Calculated properties

crystal, space group, case, method, remark, result
tetragonal LaPdGe2Si, I4mm, -2% biaxial strain in the (100) plane, MS2, -, "near-Fermi-level density of states (DOS, window half-width ≈ 0.2 eV) 0.275 states/eV per atom"
cubic InGa2Sn intermetallic, Fm-3m, -, DFT (LDA), doubtful, "near-Fermi-level density of states (DOS, window half-width ≈ 0.2 eV) 0.370 states/eV per atom"
rhombohedral lanthanum cobalt silicide LaCo2Si, R-3m, -, PBEsol+SOC, -, "near-Fermi-level density of states (DOS, window half-width ≈ 0.2 eV) 0.919 states/eV per atom"
tetragonal scandium aluminum silicide ScAlSi, I4/mmm, on the lattice of ScAlGe, r²SCAN+rVV10, -, "near-Fermi-level density of states (DOS, window half-width ≈ 0.2 eV) 0.406 states/eV per atom"
hexagonal titanium platinum telluride Ti6PtTe2, P-62m, -, DFT-HSE06, -, "near-Fermi-level density of states (DOS, window half-width ≈ 0.2 eV) 0.405 states/eV per atom"
α′-Ag3In, Pm-3m, -1% uniaxial strain along [111], DFT-PBEsol, -, "near-Fermi-level density of states (DOS, window half-width ≈ 0.2 eV) 0.295 states/eV per atom; ⟨vF⟩ 12.21 10⁵ m/s"
tetragonal LaHfCu2 intermetallic, P4/mmm, -, DFT-r2SCAN, -, "near-Fermi-level density of states (DOS, window half-width ≈ 0.2 eV) 0.934 states/eV per atom; ⟨vF⟩ 3.750 10⁵ m/s; Drude ħω_p (rms average over x, y and z) 5.040 eV; ab-plane unscreened plasma frequency 5.204 eV; c-axis Drude plasma frequency 4.694 eV; ρ × λ (directional average) 10.11 10⁻¹⁶ Ω m²"
rhombohedral magnesium tin selenide MgSn4Se5, R-3m, +1% biaxial strain in the (0001) plane, DFT-PBEsol, -, "near-Fermi-level density of states (DOS, window half-width ≈ 0.2 eV) 0.024 states/eV per atom; elastic strain energy 1.149 meV atom⁻¹; average in-plane stress (tensile positive) 0.765 GPa"
hexagonal Ta4SiC2Sb, P-6m2, -, DFT-r2SCAN, -, "near-Fermi-level density of states (DOS, window half-width ≈ 0.2 eV) 0.392 states/eV per atom"
rhombohedral strontium silver antimonide SrAg4Sb2, R-3m, +1% uniaxial strain along [11-20], DFT-HSE06, -, "near-Fermi-level density of states (DOS, window half-width ≈ 0.2 eV) 0.092 states/eV per atom; elastic strain energy 0.528 meV atom⁻¹; axial stress under uniaxial loading (tensile positive) 0.656 GPa"
hexagonal PtGeSi, P-62m, -, LDA (VWN), -, "near-Fermi-level density of states (DOS, window half-width ≈ 0.2 eV) 0.342 states/eV per atom"
SrVO2, R-3m, on the lattice of CaVO2, DFT-r2SCAN, -, "near-Fermi-level density of states (DOS, window half-width ≈ 0.2 eV) 0.761 states/eV per atom; ⟨vF⟩ 0.560 10⁵ m/s; electron spin polarization in an energy window around EF 92.34 %; max. atomic spin moment ms 2.261 Bohr magnetons"
Hf2WN3, Immm, -, DFT-HSE06, -, "near-Fermi-level density of states (DOS, window half-width ≈ 0.2 eV) 0.240 states/eV per atom"
tetragonal Mg4NiTl intermetallic, I422, -, DFT-PBEsol, -, "near-Fermi-level density of states (DOS, window half-width ≈ 0.2 eV) 0.400 states/eV per atom"
tetragonal Ni2AuGa intermetallic, P4/mmm, -, rSCAN, "doubtful: the average over energy may be far from the value at the Fermi level itself, and can even change the other way", "near-Fermi-level density of states (DOS, window half-width ≈ 0.2 eV) 0.439 states/eV per atom"
tetragonal Au2Cu intermetallic, P4/nmm, -, DFT-r2SCAN, -, "near-Fermi-level density of states (DOS, window half-width ≈ 0.2 eV) 0.282 states/eV per atom"
trigonal yttrium zirconium nitride Y2ZrN3, P-3m1, at 8 GPa, MS-B86bl, -, "near-Fermi-level density of states (DOS, window half-width ≈ 0.2 eV) 0.178 states/eV per atom"
trigonal Ta2C (tantalum hemicarbide), P-31m, -, DFT-HSE06, -, "near-Fermi-level density of states (DOS, window half-width ≈ 0.2 eV) 0.257 states/eV per atom"
cubic ZrCuPdAl intermetallic, F-43m, -, DFT-PBEsol, -, "near-Fermi-level density of states (DOS, window half-width ≈ 0.2 eV) 0.410 states/eV per atom; ⟨vF⟩ 4.358 10⁵ m/s; arithmetic mean of the Voigt and Reuss shear moduli 36.04 GPa; isotropic Young's modulus in the Voigt–Reuss–Hill (VRH) scheme 100.3 GPa; Drude ħω_p (rms average over x, y and z) 3.734 eV; ρ × λ (directional average) 17.13 10⁻¹⁶ Ω m²"
NbPd2Al3, P4/mmm, -, DFT (LDA), -, "near-Fermi-level density of states (DOS, window half-width ≈ 0.2 eV) 0.339 states/eV per atom"
rutile vanadium dioxide, P42/mnm, at 10 GPa, BEEF-vdW, -, "near-Fermi-level density of states (DOS, window half-width ≈ 0.2 eV) 0.489 states/eV per atom; electron spin polarization in an energy window around EF 98.59 %; max. atomic spin moment ms 1.058 Bohr magnetons"
orthorhombic HfGe2 (hafnium digermanide), Cmcm, -, DFT-r2SCAN, -, "near-Fermi-level density of states (DOS, window half-width ≈ 0.2 eV) 0.264 states/eV per atom"
cubic HfNiZn2 intermetallic, F-43m, -, TM, -, "near-Fermi-level density of states (DOS, window half-width ≈ 0.2 eV) 0.415 states/eV per atom; ⟨vF⟩ 3.898 10⁵ m/s"
rhombohedral BaCu3 intermetallic, R-3m, on the lattice of BaPt3, DFT-r2SCAN, -, "near-Fermi-level density of states (DOS, window half-width ≈ 0.2 eV) 0.445 states/eV per atom; Drude ħω_p (rms average over x, y and z) 4.389 eV; ab-plane unscreened plasma frequency 5.027 eV; c-axis Drude plasma frequency 2.689 eV; ρ × λ (directional average) 17.58 10⁻¹⁶ Ω m²; bulk resistivity × MFP, basal plane 13.99 10⁻¹⁶ Ω m²"